wurtzite-stannite Cu2MgS4Si, electron carriers | HSE06+SOC | (PF/τ)_max (300 K, abs(S) ≥ 100 μV/K): 2.3 ×10¹⁰ W/(m K² s)